r2SCAN predicts that filled skutterudite NpFe$_4$P$_{12}$ has a magnetic polarization J of 0.15 T. In experiments on it, the saturation moment per atom is 0.0794 μB (filled skutterudite, single crystal, along [100], 5 K, easy axis, below 1 T).